DFT results

| compound | case | method | remark | minimum N–C bond length [angstrom] | longest N–C bond length [angstrom] | bond distance R(N–Si) [angstrom] | Δz above the uppermost heavy atom of the adsorbate-free surface [angstrom] |
|---|---|---|---|---|---|---|---|
| Ir(111)-(2×2) with 0.25 ML of O in fcc sites | N atom (bonded to 2 C and Si; one of 2 alike) of intact adsorbed SiH2(NMe2)2, surface coverage 0.98 nm⁻² | r2SCAN+rVV10 | at best metastable, as a reacted form is lower | 1.45 | 1.46 | 1.69 | 2.8 |